Simulation summary

monoclinic BiSb₃Te₆ (No. 8), freestanding sheet, 2 layers by MACE-MPA-0+D3(BJ) (machine-learned potential) -> cleavage energy 0.5 J/m2